Simulation summary

4H-SiC (space group P63mc), Cl on C's site next to vanadium (V, which isn't a vacancy) on Si's site, 4H polytype, charge -1, spin 3/2, on the hexagonal site of C and the hexagonal site of Si, about Cs symmetry, nucleus: C with 4 Si at 1.87 to 1.91 Å, 4.53 Å from the atom with the most spin, mean of 3 alike by HSE06 hybrid DFT → isotropic ¹³C hyperfine coupling constant 6.13 MHz, axial component b of the carbon-13 hyperfine tensor (A∥ = a + 2b) 0.59 MHz, local spin population from Voronoi analysis 0.015 electrons, s-projected spin magnetization within the atom's PAW sphere 0.003 electrons, p contribution to the site's PAW-sphere spin magnetisation 0.007 electrons